Calculated properties

[harmonic transition-state theory on RPBE//rev-vdW-DF2] reaction SiHCl3* → SiCl3* + H* on Si-terminated tetragonal MoSi2(112) precovered with 3.6 (Cp) per nm², supercell area of 1.65 nm² (remark: the barrier may be too high, as the path starts above the reactants' lowest state; the layer rearranges into a higher form than its reference, and a lower one may exist; the search may have missed a lower arrangement of the layer; the barrier may be too low, as DFT didn't follow the whole path; may be too fast, as any rise to the separated fragments isn't counted; the reactant is unbound in this method, so this means little): log10 of the forward rate constant in s⁻¹ at 200 °C = -11.9, log10 of the forward rate constant in s⁻¹ at 300 °C = -7.7, log10 of the forward rate constant in s⁻¹ at 400 °C = -4.7
[r²SCAN+rVV10] vitreous Nb2O5, one H2O molecule, energetically preferred site in one glass model, centered 2.34 Å from the nearest atom of the unperturbed network, closest approach H–O at 1.72 Å (remark: not checked against measurements; a learned potential made the glass; for the intact gas, which may also react with the glass): solution energy (relative to the free gas, negative if bound) = -1.32 eV, ZPE term in the dissolution energy = 0.11 eV
[PBEsol on r²SCAN geometries] initially adsorbate-free Mo(110) slab with N added at an areal density of 4.8 nm⁻², recoil ejection of N from the surface, N recoil perpendicular to and away from the surface, outermost site, 3 N–Mo surface bonds, cell area 0.84 nm², 0 K (remark: the same calculation in r2SCAN missed its lab check on differences between elements' cohesive energies): rigid dissociation energy for loss of neutral N (no atoms relaxed) = 7.94 eV
[PBEsol on HSE06 geometries] 2H-aluminium nitride, Si_Al–V_N, charge -3, spin 1/2, about Cs symmetry, nucleus: Si with 3 Al at 2.32 to 2.35 Å and 2 N at 2.65 to 2.66 Å, part of the defect and with the most spin (remark: the isotropic part lacks core polarization): A_iso(²⁹Si) = -831 MHz, A_dip(²⁹Si) (A∥ = A_iso + 2A_dip) = -28.1 MHz